formula & space group & system & method & result \\
\hline
tetragonal Hf$_2$CN & P4/mmm, No. 123 & - & PET-MAD-S 1.6 (machine-learned potential) & cell volume per atom 12 Å³/atom \\
trigonal Ga$_3$Al$_3$N$_4$Sb$_2$ & P3m1, No. 156 & at 8 GPa & LDA & theoretical band gap 0.0 eV \\